Simulation summary

Calculations on a dilute Rh solute in rhombohedral CoNiSi4 [R-3m] with DFT-r2SCAN yield a heat of solution of Rh of -1.49 eV, a heat of solution of Rh at saturation of 0.23 eV and a change of volume by one atom of Rh of 7.5 Å³.